Simulation summary

* Pt2CuAl (space group #123), (001) surface plane, terminated by half a layer of Pt, with CuAl beneath: r2SCAN tensile surface stress τ averaged over in-plane directions 1.8 N/m
* Rh4Zn2AlSn (space group P4/mmm), (001) surface, ending in half a plane of ZnSn over 2 Rh: r2SCAN tensile surface stress τ averaged over in-plane directions 2.7 N/m
* YRh4Ga2Al (space group R-3m), (01-18) surface, ending in Rh over YRh2Ga2Al: r2SCAN tensile surface stress τ averaged over in-plane directions 3.3 N/m
* L12 NbRu3, (111) surface plane, NbRu3-terminated, with NbRu3 beneath: r2SCAN tensile surface stress τ averaged over in-plane directions 2.3 N/m